Computed values

ωB97X-D3(BJ) gives TaH₂I₃ + SiH₄ → TaH₃I₂ + SiH₃I (gas-phase ligand exchange) a Ta-H bond length in the first product (bond formed by the reaction) of 1.72 Å, a Mayer bond order of the first product's new tantalum–hydrogen bond of 0.95, a Ta Hirshfeld charge (first product) of 0.38 e, a length of the newly formed Si–I bond in the second product of 2.42 Å, a Mayer bond order (MBO) of the newly formed Si–I bond in the second product of 1.14 and a Hirshfeld atomic charge of Si in the second reaction product of 0.28 e.